Formula	Space group	System	Method	Remark	q_max (stable charge states) [e]	Lower limit of the stable charge states [e]
GeAsSe	Pnna	F(Se)	DD-RSH-CAM	this method missed its lab check	1	-1
YAl3N4	Cm	Ti(Al), chemically ordered alloy, 2a site, 4 N neighbors, mean bond length 1.95 Å	r2SCAN with HSE06 band edges	a further charge may be stable; this method missed its lab check	1	0.00
2H-WS2	-	Ru(i)	HSE06	a lower state may be missing; a charge may not be stable; this method missed its lab check	2	-2
B-Ta2O5	-	Li(i)	HSE06	a lower state may be missing; this method missed its lab check	1	0.00